At the DFT (r2SCAN) level, trigonal CaAl2Si2 in P-3m1 (+3% (0001) biaxial strain) shows a lowest zone-center optical phonon frequency (negative if imaginary) of 115.1 cm-1.